* InGaZnO4 in a low-density amorphous state at 5.53 g/cm³, O atom (bonded to 3 In; 3.35 Å from the defect) at interstitial H (charge -1; as H on metal; nearest metals Zn at 1.6 Å, In at 2.0 Å, Zn at 3.2 Å, Zn at 3.3 Å and In at 3.7 Å): r2SCAN (remark: not checked against measurements; a learned potential made the glass; usually not the lowest form at this charge; without the cell's charged background, about 0.2 eV higher per unit of positive charge; with the core hole its sign may differ) initial-state O 1s binding-energy shift (relative to its element's mean in the defect-free film) -0.72 eV, initial-state O 1s binding-energy shift (relative to the same atom without the defect) -0.14 eV